Simulation summary

NbMnSi (niobium manganese silicide) (space group P4/nmm, tetragonal) was studied in r2SCAN, where its unscreened plasma frequency equals 3.73 eV, its root-mean-square Fermi velocity equals 3.94 ×10⁵ m/s, its ρ_0 × λ equals 14.7 ×10⁻¹⁶ Ω m², its min. plasma freq. equals 3.66 eV, its largest principal value of ω_p equals 3.76 eV and its resistivity–mean free path product along the best axis equals 14.4 ×10⁻¹⁶ Ω m².
CaFe5As3 (calcium iron arsenide) (space group P21/m, monoclinic) was studied in r2SCAN, where its unscreened plasma frequency equals 2.04 eV, its root-mean-square Fermi velocity equals 2.44 ×10⁵ m/s, its ρ_0 × λ equals 31.6 ×10⁻¹⁶ Ω m², its min. plasma freq. equals 1.64 eV, its largest principal value of ω_p equals 2.37 eV and its resistivity–mean free path product along the best axis equals 23.3 ×10⁻¹⁶ Ω m².
Within r2SCAN, Nb2AsP (space group Imm2) is found to have an unscreened plasma frequency of 1.69 eV, a root-mean-square Fermi velocity of 4.41 ×10⁵ m/s, a ρ_0 × λ of 83.4 ×10⁻¹⁶ Ω m², a min. plasma freq. of 0.92 eV, a largest principal value of ω_p of 2.08 eV and a resistivity–mean free path product along the best axis of 55.7 ×10⁻¹⁶ Ω m².
intermetallic Y8CoCu2 (space group C2/m, monoclinic) was studied in r2SCAN, where its unscreened plasma frequency equals 1.86 eV, its root-mean-square Fermi velocity equals 2.29 ×10⁵ m/s, its ρ_0 × λ equals 34.6 ×10⁻¹⁶ Ω m², its min. plasma freq. equals 1.60 eV, its largest principal value of ω_p equals 1.99 eV and its resistivity–mean free path product along the best axis equals 29.1 ×10⁻¹⁶ Ω m².
Within r2SCAN, YPd2AgGa2 (space group P-3m1) is found to have an unscreened plasma frequency of 5.85 eV, a root-mean-square Fermi velocity of 7.50 ×10⁵ m/s, a ρ_0 × λ of 11.3 ×10⁻¹⁶ Ω m², a min. plasma freq. of 5.04 eV, a largest principal value of ω_p of 6.21 eV and a resistivity–mean free path product along the best axis of 10.2 ×10⁻¹⁶ Ω m².
intermetallic BaSn3 (space group P63/mmc, hexagonal) was studied in r2SCAN, where its unscreened plasma frequency equals 5.02 eV, its root-mean-square Fermi velocity equals 8.59 ×10⁵ m/s, its ρ_0 × λ equals 18.7 ×10⁻¹⁶ Ω m², its min. plasma freq. equals 2.56 eV, its largest principal value of ω_p equals 7.91 eV and its resistivity–mean free path product along the best axis equals 8.19 ×10⁻¹⁶ Ω m².
Within r2SCAN, intermetallic Ta2Ni7 (space group C2/m, monoclinic) is found to have an unscreened plasma frequency of 3.04 eV, a root-mean-square Fermi velocity of 2.64 ×10⁵ m/s, a ρ_0 × λ of 15.6 ×10⁻¹⁶ Ω m², a min. plasma freq. of 2.48 eV, a largest principal value of ω_p of 3.49 eV and a resistivity–mean free path product along the best axis of 12.2 ×10⁻¹⁶ Ω m².
Within r2SCAN, intermetallic Ni2Ru2Ir5 (space group P-1, triclinic) is found to have an unscreened plasma frequency of 4.62 eV, a root-mean-square Fermi velocity of 3.21 ×10⁵ m/s, a ρ_0 × λ of 8.01 ×10⁻¹⁶ Ω m², a min. plasma freq. of 4.32 eV, a largest principal value of ω_p of 4.80 eV and a resistivity–mean free path product along the best axis of 7.41 ×10⁻¹⁶ Ω m².
Within r2SCAN, Hf2NbC3 (hafnium niobium carbide) (space group Pnma, orthorhombic) is found to have an unscreened plasma frequency of 4.47 eV, a root-mean-square Fermi velocity of 6.40 ×10⁵ m/s, a ρ_0 × λ of 16.4 ×10⁻¹⁶ Ω m², a min. plasma freq. of 4.00 eV, a largest principal value of ω_p of 4.88 eV and a resistivity–mean free path product along the best axis of 14.0 ×10⁻¹⁶ Ω m².
Within r2SCAN, intermetallic Hf2TiAg (space group P4/mmm, tetragonal) is found to have an unscreened plasma frequency of 3.14 eV, a root-mean-square Fermi velocity of 3.08 ×10⁵ m/s, a ρ_0 × λ of 16.8 ×10⁻¹⁶ Ω m², a min. plasma freq. of 2.51 eV, a largest principal value of ω_p of 3.41 eV and a resistivity–mean free path product along the best axis of 14.5 ×10⁻¹⁶ Ω m².
intermetallic UNi4Sn (space group F-43m, cubic) was studied in r2SCAN, where its unscreened plasma frequency equals 1.68 eV, its root-mean-square Fermi velocity equals 1.37 ×10⁵ m/s and its ρ_0 × λ equals 27.3 ×10⁻¹⁶ Ω m².
intermetallic SrAuZnGa2 (space group I-4m2, tetragonal) was studied in r2SCAN, where its unscreened plasma frequency equals 5.89 eV, its root-mean-square Fermi velocity equals 8.13 ×10⁵ m/s, its ρ_0 × λ equals 12.1 ×10⁻¹⁶ Ω m², its min. plasma freq. equals 5.80 eV, its largest principal value of ω_p equals 6.05 eV and its resistivity–mean free path product along the best axis equals 11.8 ×10⁻¹⁶ Ω m².
intermetallic BaPt2Cd4 (space group P42/mnm, tetragonal) was studied in r2SCAN, where its unscreened plasma frequency equals 4.76 eV, its root-mean-square Fermi velocity equals 7.87 ×10⁵ m/s, its ρ_0 × λ equals 18.0 ×10⁻¹⁶ Ω m², its min. plasma freq. equals 4.36 eV, its largest principal value of ω_p equals 5.49 eV and its resistivity–mean free path product along the best axis equals 13.4 ×10⁻¹⁶ Ω m².
Within r2SCAN+rVV10, Pt2Bi3Sb (platinum bismuth antimonide) (space group P21, monoclinic) is found to have an unscreened plasma frequency of 2.80 eV, a root-mean-square Fermi velocity of 5.63 ×10⁵ m/s, a ρ_0 × λ of 38.3 ×10⁻¹⁶ Ω m², a min. plasma freq. of 2.72 eV, a largest principal value of ω_p of 2.89 eV and a resistivity–mean free path product along the best axis of 36.5 ×10⁻¹⁶ Ω m².
Y2Fe3Al14 (space group P63/mmc) was studied in r2SCAN, where its unscreened plasma frequency equals 2.11 eV, its root-mean-square Fermi velocity equals 2.62 ×10⁵ m/s, its ρ_0 × λ equals 32.2 ×10⁻¹⁶ Ω m², its min. plasma freq. equals 2.01 eV, its largest principal value of ω_p equals 2.30 eV and its resistivity–mean free path product along the best axis equals 27.7 ×10⁻¹⁶ Ω m².
Within r2SCAN+rVV10, LaYTe2 (lanthanum yttrium telluride) (space group R-3m, rhombohedral) is found to have an unscreened plasma frequency of 5.03 eV, a root-mean-square Fermi velocity of 6.97 ×10⁵ m/s, a ρ_0 × λ of 14.4 ×10⁻¹⁶ Ω m², a min. plasma freq. of 4.95 eV, a largest principal value of ω_p of 5.18 eV and a resistivity–mean free path product along the best axis of 13.6 ×10⁻¹⁶ Ω m².
Hf2Co3Si5 (space group Cmc21) was studied in r2SCAN, where its unscreened plasma frequency equals 2.40 eV, its root-mean-square Fermi velocity equals 3.28 ×10⁵ m/s, its ρ_0 × λ equals 29.9 ×10⁻¹⁶ Ω m², its min. plasma freq. equals 1.11 eV, its largest principal value of ω_p equals 3.61 eV and its resistivity–mean free path product along the best axis equals 13.7 ×10⁻¹⁶ Ω m².
intermetallic Au2MnSn (space group P4/mmm, tetragonal) was studied in r2SCAN, where its unscreened plasma frequency equals 6.09 eV, its root-mean-square Fermi velocity equals 9.59 ×10⁵ m/s, its ρ_0 × λ equals 13.5 ×10⁻¹⁶ Ω m², its min. plasma freq. equals 5.54 eV, its largest principal value of ω_p equals 6.35 eV and its resistivity–mean free path product along the best axis equals 12.6 ×10⁻¹⁶ Ω m².
Within r2SCAN, CeSmN2 (cerium samarium nitride) (space group R-3m, rhombohedral) is found to have an unscreened plasma frequency of 2.33 eV, a root-mean-square Fermi velocity of 2.47 ×10⁵ m/s, a ρ_0 × λ of 27.2 ×10⁻¹⁶ Ω m², a min. plasma freq. of 1.96 eV, a largest principal value of ω_p of 2.49 eV and a resistivity–mean free path product along the best axis of 23.8 ×10⁻¹⁶ Ω m².
intermetallic Mg4AgIn3 (space group P4/mmm, tetragonal) was studied in r2SCAN, where its unscreened plasma frequency equals 8.09 eV, its root-mean-square Fermi velocity equals 12.3 ×10⁵ m/s, its ρ_0 × λ equals 9.80 ×10⁻¹⁶ Ω m², its min. plasma freq. equals 7.22 eV, its largest principal value of ω_p equals 8.50 eV and its resistivity–mean free path product along the best axis equals 9.15 ×10⁻¹⁶ Ω m².
Within r2SCAN+rVV10, MgTi4Te8 (magnesium titanium telluride) (space group R-3m, rhombohedral) is found to have an unscreened plasma frequency of 1.62 eV, a root-mean-square Fermi velocity of 2.32 ×10⁵ m/s, a ρ_0 × λ of 51.5 ×10⁻¹⁶ Ω m², a min. plasma freq. of 0.60 eV, a largest principal value of ω_p of 1.94 eV and a resistivity–mean free path product along the best axis of 36.8 ×10⁻¹⁶ Ω m².
Within r2SCAN, intermetallic PdPt14Zn (space group Amm2, orthorhombic) is found to have an unscreened plasma frequency of 4.79 eV, a root-mean-square Fermi velocity of 2.97 ×10⁵ m/s, a ρ_0 × λ of 7.38 ×10⁻¹⁶ Ω m², a min. plasma freq. of 2.90 eV, a largest principal value of ω_p of 5.51 eV and a resistivity–mean free path product along the best axis of 5.90 ×10⁻¹⁶ Ω m².
Within r2SCAN, intermetallic MgMnRu2 (space group P4/mmm, tetragonal) is found to have an unscreened plasma frequency of 5.11 eV, a root-mean-square Fermi velocity of 5.40 ×10⁵ m/s, a ρ_0 × λ of 11.4 ×10⁻¹⁶ Ω m², a min. plasma freq. of 3.05 eV, a largest principal value of ω_p of 5.87 eV and a resistivity–mean free path product along the best axis of 8.80 ×10⁻¹⁶ Ω m².
ordered MnCoGe0.5Si0.5 (space group Pmc21, orthorhombic) was studied in r2SCAN, where its unscreened plasma frequency equals 2.82 eV, its root-mean-square Fermi velocity equals 5.08 ×10⁵ m/s, its ρ_0 × λ equals 35.4 ×10⁻¹⁶ Ω m², its min. plasma freq. equals 2.62 eV, its largest principal value of ω_p equals 3.00 eV and its resistivity–mean free path product along the best axis equals 30.0 ×10⁻¹⁶ Ω m².